DFT results

With r2SCAN, we obtain for Co5Al in P-62m (+2% biaxial strain in the (0001) plane, other dimensions held) a D(E) averaged from about 0.2 eV below to about 0.2 eV above EF of 0.658 states/eV per atom, a DOS spin polarization near EF of -56.22 % and a maximum local spin moment of 1.837 μB.
With LDA, we obtain for NbSn3Se8 in P3m1 (remark: doubtful: it includes the strain energy of another functional's geometry) a ΔEf of -0.42 eV/atom.